First-principles data

- rhombohedral AgNa2BiBr6 (R3), on the lattice of KNa2BiBr6: PBEsol lowest optical phonon at the zone centre (negative if imaginary) 36.17 cm⁻¹, mean electronic relative permittivity 4.542, long-wavelength refractive index (mean over directions) 2.131, birefringence (extraordinary less ordinary index) 0.051